Relaxed structures from a DFT study of an In vacancy near the interface of Al2O3 on In-terminated InP(001)

They can include metastable forms and reference structures, such as a clean host or a free molecule. Learned potentials proposed many of the starting structures, and made any amorphous part.

A periodic cell (Al116H4In111O196P96, net moment 1 μB), relaxed in HSE06:
523
Lattice="11.8136 11.8136 0 -11.8136 11.8136 0 0.3338 0.4991 31.6408" pbc="T T T"
In -5.394 5.709 0.016
In -5.392 17.516 0.018
O -3.948 10.825 0.103
O 7.848 10.822 0.098
In -11.321 11.944 0.077
In 0.496 11.953 0.074
In -2.846 3.069 0.163
In 2.731 3.321 0.24
In -0.322 6.304 0.174
In -2.839 14.879 0.162
In 2.736 15.138 0.238
In -0.313 18.11 0.171
In -5.746 11.841 0.441
In 6.056 11.847 0.429
In -2.907 9.22 0.894
In 8.899 9.216 0.875
In -8.897 9.095 0.978
In 2.913 9.1 0.975
P 4.508 4.736 1.568
P 4.507 16.558 1.569
P -1.535 4.651 1.703
P -4.402 13.582 1.709
P 7.403 13.583 1.704
P -1.528 16.461 1.702
P 1.529 1.707 1.819
P 1.355 7.42 1.846
P -4.507 7.478 1.772
P 7.307 7.473 1.768
P 10.615 10.759 1.849
P 1.527 13.528 1.819
P 1.357 19.229 1.845
P -1.191 10.765 1.862
P -7.276 10.626 2.039
P 4.533 10.631 2.036
In -0.007 3.187 3.186
In 3.054 6.072 3.22
In -2.857 12.11 3.216
In 8.952 12.107 3.2
In -0.007 15.003 3.198
In -5.921 15.071 3.154
In 5.886 15.075 3.152
In 3.051 17.886 3.227
In -2.978 6.087 3.26
In 0.029 9.106 3.319
In -2.972 17.898 3.254
In 0.027 20.917 3.307
In -5.853 8.979 3.368
In 5.962 8.98 3.357
In -8.852 12.133 3.38
In 2.957 12.138 3.381
P -1.46 1.761 4.743
P -4.446 4.633 4.74
P 1.534 4.612 4.677
P -1.466 7.575 4.717
P -4.33 10.558 4.689
P 7.485 10.559 4.677
P -7.288 13.577 4.74
P 4.518 13.585 4.741
P -4.433 16.442 4.738
P 1.532 16.432 4.69
P -1.462 19.388 4.711
P -7.404 7.578 4.791
P 4.417 7.575 4.782
P -10.278 10.549 4.783
P 1.536 10.557 4.792
P -1.459 13.579 4.762
In 0.012 0.233 6.186
In -2.947 3.188 6.222
In 2.991 3.177 6.207
In -5.884 6.113 6.236
In 0.061 6.109 6.156
In 5.945 6.114 6.224
In -2.907 9.075 6.206
In 8.911 9.076 6.192
In -5.836 12.025 6.176
In 0.011 12.048 6.206
In 5.98 12.027 6.16
In -2.943 15.011 6.245
In 2.988 14.994 6.221
In 0.059 17.933 6.169
In -8.835 9.088 6.274
In 2.992 9.091 6.263
P 1.514 1.688 7.665
P 4.471 4.635 7.685
P -1.43 4.659 7.66
P -4.398 7.611 7.684
P 1.499 7.587 7.676
P 7.426 7.615 7.674
P -1.443 10.544 7.689
P 10.374 10.549 7.671
P -7.331 10.577 7.69
P 4.504 10.572 7.678
P -4.394 13.49 7.701
P 1.51 13.509 7.68
P 7.414 13.498 7.685
P -1.43 16.494 7.683
P 4.453 16.46 7.71
P 1.489 19.409 7.705
In 0.029 3.159 9.131
In -2.896 6.135 9.142
In 3.009 6.13 9.126
In 2.991 12.025 9.145
In 8.888 12.01 9.143
In 0.016 9.046 9.162
In -5.879 9.081 9.165
In 5.957 9.083 9.164
In -8.841 12.033 9.164
In -2.919 12.01 9.175
In -5.876 14.972 9.167
In 0.031 14.989 9.152
In 5.939 14.975 9.167
In 2.977 17.936 9.172
In -2.89 17.984 9.165
In 0.006 20.888 9.177
P -4.372 4.66 10.61
P 1.517 4.661 10.574
P 4.49 7.574 10.617
P 1.509 10.526 10.601
P 7.431 10.547 10.647
P -7.367 13.503 10.649
P -1.422 13.489 10.621
P 4.45 13.506 10.627
P 10.375 13.481 10.601
P -4.363 16.466 10.595
P 1.487 16.479 10.644
P 4.466 19.401 10.639
P 1.468 22.384 10.649
P -1.433 7.564 10.674
P -4.404 10.532 10.651
P -1.456 19.453 10.711
In 2.985 3.234 12.063
In 0.108 6.102 12.125
In 6.009 6.128 12.093
In -2.942 9.037 12.129
In 2.957 9.015 12.057
In -5.865 12.037 12.117
In 0.037 11.985 12.101
In 5.953 12.044 12.092
In -2.897 14.988 12.07
In 2.965 14.985 12.088
In 8.906 14.963 12.059
In 5.987 17.946 12.112
In 2.938 20.862 12.064
In 8.887 9.138 12.21
In 11.759 11.997 12.156
In 0.022 17.931 12.158
P 1.359 1.86 13.539
P 4.523 4.634 13.534
P -7.424 10.542 13.505
P 4.459 10.485 13.464
P -4.363 13.536 13.542
P 1.503 13.499 13.547
P 7.417 13.55 13.529
P 4.487 16.447 13.538
P -1.269 4.458 13.578
P 1.527 7.595 13.633
P 7.464 7.558 13.648
P -1.497 10.551 13.56
P -1.421 16.396 13.613
P 1.479 19.449 13.637
P -4.33 7.517 13.656
P 10.244 10.679 13.77
P -0.218 2.879 14.744
In 3.031 11.988 14.909
In -8.899 12.058 14.948
In 3.041 6.045 15.028
In -0.15 8.98 15.048
In -5.875 9.126 14.995
In 5.925 9.096 14.998
In -5.87 14.949 15.038
In 5.976 15.016 15.044
In 3.047 17.935 14.986
In -2.882 12.116 15.075
In -0.076 14.794 15.115
In -2.903 17.809 15.122
In -0.136 20.833 15.097
In -2.762 6.003 15.178
In 8.84 12.373 15.316
P 1.623 4.378 16.326
P 1.367 10.662 16.33
P -4.532 10.726 16.446
P -7.118 13.162 16.395
P 4.697 13.22 16.386
P 1.662 16.277 16.36
P 1.342 22.49 16.432
P 4.53 7.548 16.517
P 7.251 10.669 16.458
P 4.581 19.343 16.508
P -4.388 16.327 16.628
P 7.559 16.273 16.633
P -1.283 7.428 16.692
P -1.308 13.249 16.697
P -1.356 19.18 16.692
In -2.97 9.076 17.491
In 2.859 9.086 17.542
In 8.816 9.069 17.572
In 8.96 14.112 17.602
In -8.707 14.581 17.599
In 3.101 14.618 17.633
In 2.871 20.811 17.56
In -5.38 6.345 17.924
In -5.471 18.215 17.921
In 0.527 17.679 18.046
In -2.883 14.67 18.059
In 1.581 5.702 18.358
O 1.452 7.751 18.414
In -5.703 12.084 18.433
In 6.044 12.065 18.411
O 1.376 19.557 18.389
H -1.55 2.977 18.512
O -4.497 8.064 18.575
O 7.299 8.056 18.631
In 1.002 11.765 18.596
In -10.641 11.688 18.767
O 1.556 13.765 18.806
O 1.599 1.902 18.862
O 7.757 13.084 19.098
O -4.045 13.195 19.142
O 4.426 15.133 19.13
O -9.052 10.319 19.225
O 2.657 10.387 19.2
O -7.434 15.133 19.16
H -2.216 15.804 19.194
O -3.203 10.2 19.352
O 8.597 10.19 19.395
O 3.301 5.964 19.707
O 4.362 12.508 19.75
O 3.395 17.819 19.654
O -6.154 10.216 19.815
O 5.584 10.193 19.818
O -7.424 12.498 19.766
O 0.644 16.457 19.827
Al 0.851 8.333 19.916
Al -4.664 9.25 19.884
Al 7.098 9.27 19.917
O 6.082 17.613 19.945
O -5.816 17.662 19.948
Al 0.85 20.133 19.92
O 0.755 4.583 19.95
Al 4.581 4.797 20.014
O -0.631 9.228 19.992
Al 4.594 16.634 19.967
O -0.625 21.056 19.989
O -0.211 11.667 20.248
Al 1.099 14.748 20.189
Al 1.133 2.868 20.262
Al -1.771 10.675 20.337
Al -7.763 10.851 20.339
Al 3.967 10.868 20.306
O -0.187 23.474 20.29
Al 10.046 10.678 20.363
Al 4.393 14.063 20.716
Al -7.428 14.038 20.757
O -0.047 18.879 20.843
O 0.01 7.066 20.886
Al -3.865 13.242 20.943
Al 7.956 13.234 20.89
O -0.392 2.454 21.019
O 2.276 8.367 21.019
O -0.404 14.286 20.984
O 2.26 20.152 21.012
O -5.57 14.014 21.132
O 6.259 14.008 21.087
Al 3.102 18.625 21.127
Al 3.073 6.837 21.213
O 2.562 14.775 21.196
O 2.595 2.907 21.268
O -2.29 12.294 21.311
O 9.531 12.286 21.307
Al 0.437 5.489 21.422
O -4.677 8.221 21.378
O 7.119 8.236 21.405
Al 0.434 17.31 21.362
Al -5.626 6.693 21.507
Al 6.182 6.705 21.526
Al -0.997 8.422 21.647
O 8.535 14.891 21.625
O -7.085 15.837 21.598
O 4.735 15.83 21.56
O -2.345 9.676 21.727
O 9.476 9.672 21.744
O -3.295 14.889 21.686
Al -1.004 20.236 21.651
Al -0.451 12.618 21.827
Al 11.358 12.614 21.866
O -8.625 10.649 21.972
O 3.17 10.679 21.972
Al -1.57 3.248 22.109
O 4.534 6.908 22.139
O -4.522 11.963 22.127
O 7.295 11.964 22.104
Al -1.567 15.075 22.1
Al -5.102 15.482 22.134
Al 6.709 15.489 22.083
O 2.096 17.46 22.084
O 4.537 18.735 22.128
O 2.108 5.647 22.152
O 4.268 13.018 22.323
O -0.936 16.731 22.343
O -0.948 4.907 22.365
O -7.541 12.963 22.353
O -4.91 17.256 22.546
O 6.907 17.252 22.538
Al 3.049 4.063 22.612
Al 2.123 9.304 22.57
O -10.58 12.711 22.587
O 1.229 12.735 22.561
Al 3.043 15.893 22.561
Al 2.131 21.088 22.555
O -2.067 7.422 22.669
Al -3.47 8.614 22.733
Al 8.343 8.617 22.747
O 0.3 9.142 22.664
O -2.072 19.234 22.674
O 0.305 20.943 22.663
Al -5.866 12.884 22.817
Al 5.951 12.901 22.774
Al -2.884 11.491 22.994
Al 8.917 11.496 22.996
Al -8.965 12.121 23.023
Al 2.852 12.172 22.984
O -1.001 11.507 23.259
O 10.804 11.497 23.271
O -0.863 2.305 23.438
O -0.862 14.135 23.428
O 6.5 14.497 23.532
Al -1.629 6.027 23.638
O -5.332 14.489 23.577
Al -1.618 17.835 23.628
O 2.824 8.098 23.723
O 1.571 15.562 23.741
O 2.829 19.912 23.724
O 1.568 3.738 23.768
O 4.107 16.571 23.848
O 4.111 4.749 23.889
O -3.366 10.005 23.92
O 8.438 10.012 23.927
Al 1.02 2.045 23.975
Al 3.757 6.558 24.001
Al -0.05 10.278 24.01
Al 1.009 13.873 23.954
Al 3.772 18.379 23.951
Al -0.043 22.086 24.007
O -4.295 7.718 24.062
O 7.518 7.723 24.074
O -3.026 12.93 24.136
O 8.785 12.934 24.131
Al -4.63 6.011 24.241
O 1.773 10.343 24.225
O 1.788 22.164 24.212
Al -4.625 17.832 24.252
O -2.934 5.202 24.446
O -2.927 17.019 24.442
O 2.765 13.073 24.532
O -0.155 6.366 24.577
O -5.696 12.247 24.589
O 6.109 12.263 24.561
O -9.044 13.061 24.556
O -0.151 18.182 24.571
Al -4.515 13.545 24.799
Al 7.29 13.561 24.773
Al 1.124 5.113 24.874
O 5.244 6.844 24.889
Al 1.135 16.929 24.854
O 5.244 18.641 24.88
Al -1.57 13.456 25.08
Al 10.239 13.453 25.089
Al 2.36 8.959 25.21
Al 2.369 20.772 25.205
Al -3.701 8.966 25.335
Al 8.109 8.972 25.344
O 0.215 1.442 25.42
O 2.556 5.97 25.382
O -0.853 9.582 25.411
O 0.216 13.256 25.404
Al -6.816 16.392 25.405
Al 4.978 16.425 25.384
O -5.075 16.589 25.422
O 6.727 16.584 25.414
O 2.57 17.778 25.365
O -0.847 21.394 25.409
O -5.505 9.578 25.625
O 6.306 9.59 25.631
O -2.415 7.607 25.765
O -2.414 19.425 25.77
Al -3.354 4.138 25.904
Al -0.5 7.783 25.873
Al -3.342 15.952 25.904
Al -0.496 19.595 25.868
O -1.654 3.332 25.97
Al 6.037 11.281 26.044
O -1.648 15.146 25.964
Al -6.445 8.161 26.064
Al 5.367 8.174 26.073
Al -5.769 11.262 26.07
Al -8.155 13.232 26.083
Al 3.652 13.249 26.059
O -7.243 14.8 26.143
O 4.555 14.823 26.122
O -4.03 14.321 26.241
O 7.775 14.317 26.226
O 3.682 8.759 26.33
O 1.21 20.137 26.344
O 3.688 20.569 26.327
O 1.205 8.32 26.351
O 0.998 16.116 26.437
O 0.995 4.3 26.454
O -2.122 12.295 26.486
O 9.689 12.292 26.486
O 4.534 11.858 26.733
O -7.275 11.841 26.755
O -3.254 9.739 26.92
O 8.563 9.739 26.927
Al -1.581 10.538 26.888
Al 10.235 10.536 26.889
Al 0.714 0.996 27.009
O 4.457 5.341 27.02
Al 0.713 12.809 26.994
O 4.456 17.168 27.017
Al 2.58 5.101 27.15
Al 2.58 16.919 27.133
Al -0.448 3.605 27.242
O -0.751 6.553 27.196
Al -2.517 6.657 27.244
O 0.212 11.195 27.237
Al -0.438 15.421 27.232
O -0.747 18.367 27.193
Al -2.512 18.472 27.246
O 0.211 23.008 27.241
O -5.274 7.465 27.253
O 6.543 7.467 27.255
O -9.459 13.268 27.318
O 2.352 13.276 27.3
O -3.198 5.061 27.44
O -4.912 12.106 27.418
O 6.894 12.105 27.405
O -3.19 16.874 27.442
Al -3.419 13.118 27.591
Al 8.386 13.117 27.583
Al 2.565 8.11 27.725
Al 2.568 19.925 27.721
Al -7.039 15.476 27.899
Al 4.771 15.485 27.88
O -0.316 2.013 28.048
O -0.311 13.828 28.039
O 1.899 6.45 28.103
O 1.901 18.266 28.091
Al 5.529 6.339 28.267
Al -4.163 8.87 28.276
Al 7.657 8.866 28.283
Al 5.525 18.156 28.269
O 3.035 3.811 28.37
O -1.014 9.438 28.419
O 3.031 15.63 28.358
O -1.01 21.245 28.417
O 4.138 7.581 28.504
Al -6.453 12.2 28.544
Al 5.357 12.211 28.528
O 4.135 19.396 28.51
Al 0.248 6.15 28.557
O -6.964 13.911 28.636
O 4.846 13.919 28.617
O -5.678 16.452 28.63
O 6.128 16.455 28.629
Al 0.254 17.964 28.551
O -2.986 7.483 28.672
O -5.715 9.691 28.668
O 6.111 9.684 28.685
O -3.267 14.508 28.75
O 8.534 14.508 28.739
O -2.983 19.292 28.677
O -0.164 4.447 28.818
O 1.979 9.552 28.83
Al 0.386 10.392 28.77
O -0.155 16.261 28.809
O 1.981 21.365 28.829
Al 0.386 22.202 28.772
Al 3.03 13.763 28.932
Al -3.954 16.079 28.912
Al 7.85 16.079 28.91
O -2.626 12.145 29.04
O 9.178 12.144 29.037
Al -8.781 13.755 28.951
O -8.146 11.965 29.341
O 3.666 11.967 29.323
Al -1.18 13.062 29.416
Al 10.625 13.056 29.42
Al -6.664 8.563 29.571
Al 5.15 8.557 29.574
Al -1.805 8.412 29.68
Al -1.797 20.22 29.681
O -0.347 7.123 29.816
O -3.329 9.559 29.768
O 8.495 9.557 29.775
O -0.34 18.933 29.813
O -5.752 7.084 29.946
O 6.056 7.074 29.948
O -0.045 11.735 29.897
O -0.05 23.544 29.898
Al -8.811 10.517 29.956
Al 3.005 10.523 29.95
Al -3.799 11.218 29.986
Al 8.002 11.214 29.978
O -5.388 12.057 30.027
O 6.418 12.065 30.015
O 1.7 2.162 30.142
O 1.708 13.98 30.135
Al 0.536 3.504 30.179
Al 0.545 15.322 30.172
O -3.734 4.829 30.626
O -3.728 16.641 30.628
O -0.945 2.509 30.722
O -7.677 9.378 30.703
O 4.133 9.378 30.7
O -0.934 14.326 30.719
H -7.582 14.858 30.846
H 4.24 14.86 30.849
O 1.255 4.742 31.206
O 1.261 16.561 31.2
O -1.451 8.442 31.434
O -9.725 10.841 31.414
O 2.095 10.852 31.409
O -1.445 20.247 31.436
